Computed values

We ran PBEsol+DMFT on WMo2VS8 [P3m1] and found that its largest long-lived d-shell local moment in the paramagnetic state is 0.487 Bohr magnetons and its max. instantaneous d moment is 1.822 Bohr magnetons. We ran PET-OMat-S (machine-learned potential) on Co₅GaAl₄ [P4/mmm] and found that its volume per atom is 12 Å^3/atom. We ran DFT (PBEsol) on the (1 0 1) Ti₂Co₂Pd surface [P4/mbm] (7.9-Å-thick slab) and found that its average DOS within approximately ±0.2 eV of the Fermi level is 0.816 states/eV per atom. We ran DFT (r2SCAN) on the (010) surface of Nb8Fe [Fmmm] (9.7 Å film) and found that its average DOS within approximately ±0.2 eV of the Fermi level is 0.954 states/eV per atom. We ran DFT (PBEsol) on a neutral Sn vacancy (VSn) (site 3 of 4) in SrY₂Sn₉ [P4/mmm] (24-atom supercell) and found that its average DOS within approximately ±0.4 eV of the Fermi level is 0.496 states/eV per atom. We ran hybrid DFT (HSE06) on Co₅Pd₂ [C2/m] (remark: doubtful: it includes the strain energy of another functional's geometry) and found that its formation enthalpy is -0.2 eV/atom. We ran DFT (r2SCAN) on the (0 0 1) YPt₄Ge surface [Pmma] (6.8-Å-thick slab) and found that its average nearest-neighbor distance ⟨dNN⟩ is 2.608 Å, its slab thickness d between the centres of the outermost atoms is 4.841 Å and its minimum nearest-neighbour distance is 2.479 Å. We ran rev-vdW-DF2 on a neutral Mg vacancy (VMg) (12-fold site) in SrMg₆Au₄ [P6̄m2] (33-atom simulation cell, with respect to the elemental phases) (remark: doubtful: it includes the strain energy of another functional's geometry) and found that its ΔEf is 1.3 eV.